Calculated properties

ordered Mg0.4Cd0.6S0.6Se0.4 (space group R3m), +1.5% equibiaxial strain in (0001)
functional: OFR2
volume: 26 A^3/atom